Compound & Symmetry & Functional & Remark & Result \\
\hline
In4P2AsSb & #156 & DFT (LDA) & - & single-crystal elastic constant C44 22.53 GPa; isotropic Poisson ratio (VRH) 0.307; calculated Vickers hardness (empirical relation) 3.989 GPa; longitudinal sound velocity vl (polycrystalline) 4.195 km/s; vt (polycrystal) 2.215 km/s; Debye temperature derived from elastic moduli 243.7 K \\
CaMoB4 & P6/mmm & SevenNet-0 (machine-learned potential) & - & single-crystal elastic constant C44 90.37 GPa; isotropic Poisson ratio (VRH) 0.259; longitudinal sound velocity vl (polycrystalline) 7.462 km/s; vt (polycrystal) 4.255 km/s; Debye temperature derived from elastic moduli 650.0 K \\
Ti4C2SbTe & #187 & PET-OMat-S (machine-learned potential) & - & single-crystal elastic constant C44 93.52 GPa; isotropic Poisson ratio (VRH) 0.244; longitudinal sound velocity vl (polycrystalline) 6.204 km/s; vt (polycrystal) 3.609 km/s; Debye temperature derived from elastic moduli 481.9 K \\
intermetallic MoCr7 & #139 & PET-OMat-S (machine-learned potential) & - & single-crystal elastic constant C44 91.94 GPa; isotropic Poisson ratio (VRH) 0.273; longitudinal sound velocity vl (polycrystalline) 6.742 km/s; vt (polycrystal) 3.766 km/s; Debye temperature derived from elastic moduli 542.9 K \\
intermetallic HfTaW2Mo4 & #123 & PET-MAD-S 1.6 (machine-learned potential) & - & single-crystal elastic constant C44 83.58 GPa; isotropic Poisson ratio (VRH) 0.295; longitudinal sound velocity vl (polycrystalline) 4.757 km/s; vt (polycrystal) 2.564 km/s; Debye temperature derived from elastic moduli 334.5 K \\
CdCu4S4Se & R3m & PET-MAD-S 1.6 (machine-learned potential) & - & single-crystal elastic constant C44 14.82 GPa; isotropic Poisson ratio (VRH) 0.400; longitudinal sound velocity vl (polycrystalline) 4.498 km/s; vt (polycrystal) 1.837 km/s; Debye temperature derived from elastic moduli 231.8 K \\
intermetallic Ti2MoAl & #225 & DFT-r2SCAN & - & single-crystal elastic constant C44 66.36 GPa; isotropic Poisson ratio (VRH) 0.335; longitudinal sound velocity vl (polycrystalline) 6.434 km/s; vt (polycrystal) 3.202 km/s; Debye temperature derived from elastic moduli 425.2 K \\
MgHgZn2Te4 & P3m1 & PET-OMat-S (machine-learned potential) & - & single-crystal elastic constant C44 13.88 GPa; isotropic Poisson ratio (VRH) 0.313; longitudinal sound velocity vl (polycrystalline) 3.251 km/s; vt (polycrystal) 1.698 km/s; Debye temperature derived from elastic moduli 177.1 K \\
hafnium zirconium vanadium nitride HfZrVN2 & #160 & PET-OMAD-S (machine-learned potential) & - & single-crystal elastic constant C44 94.25 GPa; isotropic Poisson ratio (VRH) 0.293; longitudinal sound velocity vl (polycrystalline) 6.105 km/s; vt (polycrystal) 3.304 km/s; Debye temperature derived from elastic moduli 474.5 K \\
intermetallic MgPtIn & #216 & DFT-PBEsol & - & single-crystal elastic constant C44 22.70 GPa; Drude plasma energy ħω_p averaged over directions 7.107 eV; ρ × λ (directional average) 9.730 10⁻¹⁶ Ω m²; isotropic Poisson ratio (VRH) 0.381; longitudinal sound velocity vl (polycrystalline) 3.737 km/s; vt (polycrystal) 1.640 km/s \\
calcium cadmium zinc telluride CaCd2ZnTe4 & #160 & PET-MAD-S 1.6 (machine-learned potential) & doubtful: the cell is unstable against strain in DFT & single-crystal elastic constant C44 3.33 GPa; isotropic Poisson ratio (VRH) 0.399 \\
RbKLi2Se2 & P4mm & MACE-MPA-0 (machine-learned potential) & - & single-crystal elastic constant C44 11.73 GPa; isotropic Poisson ratio (VRH) 0.229; longitudinal sound velocity vl (polycrystalline) 3.590 km/s; vt (polycrystal) 2.127 km/s; Debye temperature derived from elastic moduli 236.8 K \\
intermetallic Sc4ZrCu & #123 & SevenNet-l3i5 (machine-learned potential) & - & single-crystal elastic constant C44 29.93 GPa; isotropic Poisson ratio (VRH) 0.357; longitudinal sound velocity vl (polycrystalline) 4.965 km/s; vt (polycrystal) 2.342 km/s; Debye temperature derived from elastic moduli 279.8 K \\
Zn4STe3 & I-42m & PET-MAD-S 1.6 (machine-learned potential) & - & single-crystal elastic constant C44 35.39 GPa; isotropic Poisson ratio (VRH) 0.286; longitudinal sound velocity vl (polycrystalline) 4.007 km/s; vt (polycrystal) 2.194 km/s; Debye temperature derived from elastic moduli 245.8 K \\
SiSb2Se4 & R-3m & rev-vdW-DF2 & - & single-crystal elastic constant C44 30.23 GPa; isotropic Poisson ratio (VRH) 0.220 \\
barium tin nitride BaSnN & #131 & MACE-MPA-0 (machine-learned potential) & - & single-crystal elastic constant C44 23.16 GPa; isotropic Poisson ratio (VRH) 0.255; longitudinal sound velocity vl (polycrystalline) 3.428 km/s; vt (polycrystal) 1.966 km/s; Debye temperature derived from elastic moduli 223.9 K \\